Computed values

compound & space group & theory & remark & alloy formation enthalpy from the I4/mmm parent compounds YMn$_{2}$Ge$_{2}$ and YFe$_{2}$Ge$_{2}$ [meV/atom] \\
\hline
YMnFeGe2 & F222 & r²SCAN & doubtful: it includes the strain energy of another functional's geometry & -32.12 \\